First-principles data

Crystal; Space group; Case; Method; Result
ordered Zr0.5Ti0.5O2; -; (100)-oriented film, roughly 10 Å in thickness, outermost O sites occupied by Se; r²SCAN; ionization potential 7.23 eV
ordered W0.5Mo0.5S1.5Te0.5; P3m1; neutral Mo-on-W antisite defect, 24-site supercell; HSE06@PBE; "theoretical max. energy gap near EF 0.872 eV; theoretical HOMO-LUMO gap 0.872 eV"
AgCu5Sn2; Amm2; Cu-site Li (site 1 of 3), 1 out of 20; PBEsol; substitution energy -0.71 eV
Zr4CN3; Cmmm; N-site O (site 2 of 2), 1 out of 12; PBE; mean density of states in a window of roughly ±0.4 eV centred on EF 0.293 states/eV per atom